At the ωB97M-V/SMD//B3LYP-D4 level, the first transition state in the aqueous cleavage of the W-N bond of WO2(OH)-NHWO2OH (a cluster model of the oxidised surface of a nitride of W) by F⁻ (3 further explicit waters, etchant at 1 mol/L, a path on which the metal first binds the new group; at this point: W-F forms and H transfer) shows a Wiberg index of the scissile W–N bond to the leaving group of 0.65, an intrinsic atomic orbital (IAO) charge on the W center of 2.02 e, a partial charge on the leaving nitrogen from intrinsic atomic orbital analysis of -0.98 e and a forming-bond W–F Wiberg index of 0.07.